DFT results

[HSE06] ordered Sr0.75Ca0.25RhSn in I4mm, tetragonal: cell volume per atom = 25 A^3/atom
[r2SCAN+SOC] ordered AlP0.6Sb0.4 in R3m, rhombohedral: cell volume per atom = 24 A^3/atom
[PET-OMAD-S (machine-learned potential)] Au2ZnSiTe4 in I-42m, tetragonal: cell volume per atom = 29 A^3/atom
[PBEsol] InAl2P2N in Imm2, orthorhombic: cell volume per atom = 18 A^3/atom